r2SCAN predicts that V$_5$Si$_3$ (No. 140) has a volumetric mass density of 5.48 g/cc, a formation energy ΔE$_{cp}$ relative to the most competing phases of -74 meV per atom, a cohesive energy E$_c$ of 5.28 eV/atom and a density of states at the Fermi energy of 0.58 per eV per atom. Experiment gives V5Si3 (I4/mcm) a density of 5.3 g/cm³ (D8m).

HSE06 predicts that ThGaSi (No. 191) has a computed band-gap energy of 0.00 eV.

r2SCAN gives ZnO (No. 216) a bulk modulus B$_0$ of 150 GPa. Experimentally, ZnO (wurtzite, P63mc) has a bulk modulus of 142.6 GPa.

r²SCAN+rVV10 predicts that the (102) surface plane of Cu$_2$AuAsS$_4$ (No. 121) (remark: perhaps lowered by a distortion) has a surface energy of 0.39 J/m2.

r²SCAN+DMFT at 600 K, paramagnetic predicts that BeMn$_2$F$_6$ (No. 68) (double counting: following, bands: r2scan, kelvin: 600) has a DMFT band gap in the paramagnetic phase of 6.3 eV, a largest long-lived local moment along one axis in paramagnetic DMFT of 4.94 μ_B and a largest instantaneous local magnetic moment along one axis from DMFT of 4.95 μ_B.

r2SCAN predicts that Ta$_3$BC$_2$ (No. 47) has a V/N of 11.2 Å^3/atom.

r2SCAN predicts that AuAl5Si4 (Cmcm) has an enthalpy of formation of -0.07 eV/atom.

r2SCAN gives Sc$_2$Au$_4$ZnAl (No. 123) a V/N of 17.5 Å^3/atom.

r2SCAN predicts that Zn$_2$TiMoN$_4$ (No. 156) has a volumetric mass density of 6.48 g/cc, a cohesive energy E$_c$ of 4.71 eV/atom and a density of states at the Fermi energy of 0.259 per eV per atom.

r2SCAN gives TaFeAl$_2$ (No. 156) a V/N of 14.6 Å^3/atom.

r2SCAN gives TiVCo (No. 129) a maximum atomic magnetic moment μ$_{max}$ of 1.37 μ_B, a volume magnetization μ$_{0M}$ of 0.00 T, an abs(P(E$_F$)) of 0.00 % and an energetic preference for ferromagnetism over the lowest-lying alternative ordering of -6.8 meV per magnetic atom.

r²SCAN+rVV10 predicts that ReSeS (F-43m) has a total magnetic moment per atom of 0.00 μB/atom.